Simulation summary

1. clean (110) surface of tungsten, methoxo(methyl)bis(methylcyclopentadienyl)hafnium adsorbed on a full inhibitor layer of acetic acid (bound by AcOH → C2H3O2* + ½ H2; 7.4 per nm²), 1.48 nm² cell: r²SCAN+rVV10 closest H···H contact between the adsorbed molecule and the inhibitor layer 2.28 Å, height of the precursor Hf atom above the topmost heavy atom of the undisturbed layer 4.1 Å, Bader net charge of the adsorbate 0.00 e
2. bare Cu(111), (cyclopentadienyl)tris(dimethylamido)hafnium adsorbed on a full inhibitor layer of 1-octanethiol (bound by OctSH → C8H17S* + ½ H2; 6.1 per nm²), 1.48 nm² cell: r²SCAN+rVV10 closest H···H contact between the adsorbed molecule and the inhibitor layer 2.30 Å, height of the precursor Hf atom above the topmost heavy atom of the undisturbed layer 4.5 Å, Bader net charge of the adsorbate 0.01 e
3. clean (110) surface of molybdenum, bis(ethylbenzene)molybdenum adsorbed on a full inhibitor layer of (dimethylamino)trimethylsilane (bound by SiMe3(NMe2) → SiC5H14N* + ½ H2; 2.0 per nm²), 1.54 nm² cell: r²SCAN+rVV10 closest H···H contact between the adsorbed molecule and the inhibitor layer 2.06 Å, height of the precursor Mo atom above the topmost heavy atom of the undisturbed layer 2.7 Å, Bader net charge of the adsorbate 0.01 e
4. bare Ru(0001), dicarbonyl(cyclopentadienyl)(ethyl)ruthenium adsorbed on a full inhibitor layer of acetic acid (bound by AcOH → C2H3O2* + ½ H2; 7.6 per nm²), less one molecule per cell,, 1.57 nm² cell: r²SCAN+rVV10 closest H···H contact between the adsorbed molecule and the inhibitor layer 2.31 Å, height of the precursor Ru atom above the topmost heavy atom of the undisturbed layer 3.7 Å, Bader net charge of the adsorbate 0.00 e